Sr3MgO (Pm-3m) | vdW-DF2 | E_form -1.24 eV/atom